DFT results

In5As4Sb [I-4m2]; HISS+SOC; volume: 29.1 Å³ per atom